Computed values

Calculations on Al11O15N (space group P1, No. 1) with DFT-HSE06 yield a computed SOC-corrected band gap of 5.96 eV.

Calculations on W2Mn3Fe (space group P63/mmc) with DFT-r2SCAN yield a computed SOC-corrected band gap of 0.00 eV.

Calculations on CaMg14Hf (space group P-6m2) with DFT-r2SCAN yield a computed SOC-corrected band gap of 0.00 eV.

Calculations on AgTeCl (space group C2/m, No. 12) with r²SCAN+rVV10 yield a computed SOC-corrected band gap of 0.00 eV.

With DFT-r2SCAN, we obtain for La2AuAl (space group P21/m) a computed SOC-corrected band gap of 0.00 eV.

Calculations on VNi15Sn4 (space group P4/mmm, No. 123) with DFT-r2SCAN yield a computed SOC-corrected band gap of 0.00 eV.

With DFT-r2SCAN, we obtain for Ta4Ir5Al (space group Pmmm, No. 47) a computed SOC-corrected band gap of 0.00 eV.

Calculations on VIr2Zn2 (space group Cmmm) with DFT-r2SCAN yield a computed SOC-corrected band gap of 0.00 eV.

With DFT-r2SCAN, we obtain for Ag7Au3 (space group C2/m, No. 12) a computed SOC-corrected band gap of 0.00 eV.

With DFT-r2SCAN, we obtain for Ca2Ir3PdSn4 (space group P-4m2, No. 115) a computed SOC-corrected band gap of 0.00 eV.

With r²SCAN+rVV10, we obtain for C2H7CmO8S (space group P-1, No. 2) a computed SOC-corrected band gap of 3.79 eV.

Calculations on Hf6RhSb2 (space group P-62m, No. 189) with DFT-r2SCAN yield a computed SOC-corrected band gap of 0.00 eV.

Calculations on Rb2TaPd3S6 (space group Fmmm) with DFT-r2SCAN yield a computed SOC-corrected band gap of 0.00 eV.

Calculations on YNi4Au8 (space group I4/mmm, No. 139) with DFT-r2SCAN yield a computed SOC-corrected band gap of 0.00 eV.

With DFT-r2SCAN, we obtain for YIr4Ga6 (space group P-6m2, No. 187) a computed SOC-corrected band gap of 0.00 eV.

Calculations on Y4SnSeS2 (space group P2/m, No. 10) with DFT-HSE06 yield a computed SOC-corrected band gap of 0.00 eV.